DFT results

r²SCAN predicts that erbium stannate pyrochlore (metal: Li, role: anode) has a V_avg (vs. Li, lower cutoff 0.05 V) of 0.99 V, a Li storage capacity down to 0.05 V of 647 mAh/g and a relative volume change upon reaction with lithium down to 0.05 V of 160 %.